{"formula": "boron thiophosphate", "sg": "I-4", "case": "point defect Ge_B, 1 in 5", "xc": "PBEsol+D3(BJ)", "total spin moment per cell [μB]": 1, "max. atomic spin moment m_s [μB]": 0.143}
{"formula": "ZrPtS2Se2", "case": "I substituting for S (next to 1 Pt and 2 Zr) in a sheet, 25% I", "xc": "DFT (LDA)", "remark": "doubtful", "total spin moment per cell [μB]": 0.061, "max. atomic spin moment m_s [μB]": 0.010}
{"formula": "ordered Si0.5Ge0.5O2", "sg": "Cmmm", "case": "point defect V_Ge×, under -2.25% of biaxial strain in the (001) plane ({001} on the underlying tetragonal axes), 24-atom cell", "xc": "DFT (LDA)", "remark": "doubtful: the moment doesn't fit the electron count, so bands are partly filled on this k-mesh", "total spin moment per cell [μB]": 2.137, "max. atomic spin moment m_s [μB]": 0.481}
{"formula": "In2Ga3AlP6", "sg": "P1", "case": "point defect V_In× (site 1 of 2), 24-atom cell", "xc": "DFT (PBE)", "remark": "doubtful", "total spin moment per cell [μB]": 0.426, "max. atomic spin moment m_s [μB]": 0.128}
{"formula": "ordered In0.5Ga0.5S", "sg": "P-3m1", "case": "point defect As_S (next to 3 Ga), 25% As", "xc": "PBE+D3(BJ)", "remark": "doubtful", "total spin moment per cell [μB]": 0.172, "max. atomic spin moment m_s [μB]": 0.035}
{"formula": "nickel thiophosphate", "sg": "C2/m", "case": "point defect S_P×, 30-atom cell", "xc": "PBE+D3(BJ)", "remark": "doubtful", "total spin moment per cell [μB]": 0.165, "max. atomic spin moment m_s [μB]": 1.019}
{"formula": "Al3PAs2", "sg": "P3m1", "case": "point defect Ge_P, 1 in 4", "xc": "DFT (PBEsol)", "remark": "doubtful", "total spin moment per cell [μB]": 0.235, "max. atomic spin moment m_s [μB]": 0.042}
{"formula": "disilicon dinitride oxide", "sg": "Cmc2_1", "case": "point defect Cl_O, 1 in 6", "xc": "DFT (LDA)", "total spin moment per cell [μB]": 1, "max. atomic spin moment m_s [μB]": 0.207}
{"formula": "YLuTa2O8", "sg": "P2", "case": "point defect Li_i×, 24-atom cell", "xc": "DFT (PBEsol)", "total spin moment per cell [μB]": 1, "max. atomic spin moment m_s [μB]": 0.343}
{"formula": "scandium aluminate", "sg": "R32", "case": "point defect Ti_Sc, 1 in 8", "xc": "AM05", "total spin moment per cell [μB]": 1, "max. atomic spin moment m_s [μB]": 0.689}
{"formula": "wurtzite zinc(II) selenide", "sg": "P6_3mc", "case": "point defect Fe_Zn, under +2% of biaxial strain in the (0001) plane, 25% Fe", "xc": "DFT (PBE)", "total spin moment per cell [μB]": 4, "max. atomic spin moment m_s [μB]": 3.383}
{"formula": "ordered Hf0.75Zr0.25O2", "sg": "P-4m2", "case": "point defect V_Zr×, 48-atom cell", "xc": "DFT (PBEsol)", "remark": "doubtful", "total spin moment per cell [μB]": 0.009, "max. atomic spin moment m_s [μB]": 0.002}
{"formula": "Co3Zn2O8", "sg": "P63mc", "case": "Mg substituting for Zn (4-fold site), 1 in 4", "xc": "DFT (r2SCAN)", "total spin moment per cell [μB]": 6.001, "max. atomic spin moment m_s [μB]": 0.688}
{"formula": "tungsten(VI) oxide", "sg": "Cmcm", "case": "point defect V_W×, 32-atom cell", "xc": "SCAN", "remark": "doubtful: the moment doesn't fit the electron count, so bands are partly filled on this k-mesh", "total spin moment per cell [μB]": 1.333, "max. atomic spin moment m_s [μB]": 0.765}
{"formula": "Li2NbBiO6", "sg": "R-3", "case": "point defect P_O, 8.33% P", "xc": "DFT (PBE)", "remark": "doubtful", "total spin moment per cell [μB]": 0.198, "max. atomic spin moment m_s [μB]": 0.038}
{"formula": "In3Ga2As3Sb2", "sg": "Cm", "case": "point defect V_Sb× (next to 4 In), 30-atom cell", "xc": "DFT (PBE)", "remark": "doubtful: the moment doesn't fit the electron count, so bands are partly filled on this k-mesh", "total spin moment per cell [μB]": 0.667, "max. atomic spin moment m_s [μB]": 0.060}
{"formula": "Zn2Mn3O8", "sg": "P6_3mc", "case": "point defect Ag_Zn (4-fold site), 1 in 4", "xc": "PBE+U", "total spin moment per cell [μB]": 17, "max. atomic spin moment m_s [μB]": 3.149}
{"formula": "TaNb6N7", "sg": "P-6m2", "case": "point defect F_N (site 2 of 4), 14.3% F", "xc": "DFT (r2SCAN)", "remark": "doubtful", "total spin moment per cell [μB]": 0.116, "max. atomic spin moment m_s [μB]": 0.034}
{"formula": "CdZnSSe", "sg": "Cm", "case": "point defect Tl_Cd (next to 4 Se), under +1.5% of biaxial strain in the (11-20) plane (on the ordered crystal's own axes), 12.5% Tl", "xc": "DFT (PBEsol)", "remark": "doubtful: the moment doesn't fit the electron count, so bands are partly filled on this k-mesh", "total spin moment per cell [μB]": 0.553, "max. atomic spin moment m_s [μB]": 0.083}
{"formula": "1T-hafnium disulphide", "sg": "P-3m1", "case": "point defect H_i×, 27-atom cell", "xc": "r2SCAN+rVV10", "remark": "doubtful", "total spin moment per cell [μB]": 0.466, "max. atomic spin moment m_s [μB]": 0.039}
{"formula": "ordered In0.5Ga0.5Se", "sg": "P3m1", "case": "point defect Fe_Ga (site 1 of 2), 1 in 8", "xc": "TASK", "total spin moment per cell [μB]": 5, "max. atomic spin moment m_s [μB]": 3.726}
{"formula": "Sn3PtSe8", "sg": "P-3m1", "case": "point defect Pt_Sn× (site 2 of 2), 36-atom cell", "xc": "B3LYP", "remark": "doubtful", "total spin moment per cell [μB]": 0.000}
{"formula": "Cu2InGaO4", "sg": "P-3m1", "case": "point defect Hg_Ga, 1 in 4", "xc": "DFT (PBE)", "remark": "doubtful", "total spin moment per cell [μB]": 0.999}
{"formula": "B3 aluminium phosphide", "case": "point defect V_Al×, 32-atom cell", "xc": "HSE03", "remark": "doubtful", "total spin moment per cell [μB]": 3}
{"formula": "Sc5AlN6", "sg": "P2/m", "case": "point defect V_Sc× (site 2 of 3), 24-atom cell", "xc": "revPBE", "remark": "doubtful", "total spin moment per cell [μB]": 1.004}
{"formula": "scheelite strontium tungstate", "sg": "I4_1/a", "case": "point defect N_O, 1 in 16", "xc": "vdW-DF-C09", "total spin moment per cell [μB]": 1, "max. atomic spin moment m_s [μB]": 0.725}
{"formula": "ordered Ga0.5Al0.5N", "sg": "P3m1", "case": "point defect V_Ga× (site 1 of 2), 32-atom cell", "xc": "DFT (PBE)", "remark": "doubtful: the moment doesn't fit the electron count, so bands are partly filled on this k-mesh", "total spin moment per cell [μB]": 2.794, "max. atomic spin moment m_s [μB]": 0.237}
{"formula": "InAl5N6", "sg": "P3m1", "case": "point defect Ge_Al (site 1 of 5), 20% Ge", "xc": "DFT (PBEsol)", "remark": "doubtful", "total spin moment per cell [μB]": 0.086, "max. atomic spin moment m_s [μB]": 0.016}
{"formula": "MgZn2O3", "sg": "P3m1", "case": "point defect Cu_Zn (site 1 of 2), 1 in 8", "xc": "DFT (PBEsol)", "total spin moment per cell [μB]": 0.999, "max. atomic spin moment m_s [μB]": 0.562}
{"formula": "NaSnN", "sg": "P6_3mc", "case": "point defect Sb_Sn, 25% Sb", "xc": "RPBE", "remark": "doubtful", "total spin moment per cell [μB]": 0.110, "max. atomic spin moment m_s [μB]": 0.021}
{"formula": "cubic BTO", "case": "point defect V_Ba×, 40-atom cell", "xc": "rSCAN", "remark": "doubtful", "total spin moment per cell [μB]": 0.445, "max. atomic spin moment m_s [μB]": 0.019}
{"formula": "zinc sulphide", "sg": "R3m", "case": "point defect Sb_S (site 1 of 3), 1 in 12", "xc": "DFT (LDA)", "remark": "doubtful: the moment doesn't fit the electron count, so bands are partly filled on this k-mesh", "total spin moment per cell [μB]": 0.556, "max. atomic spin moment m_s [μB]": 0.126}